First-principles data

BaSr₂CaPt (P4/mmm) by DFT (r2SCAN) => number of electrons outside the atoms per formula unit 0.26
Sr₄Ca₃Ag (P4/mmm) by DFT (r2SCAN) => number of electrons outside the atoms per formula unit 0.07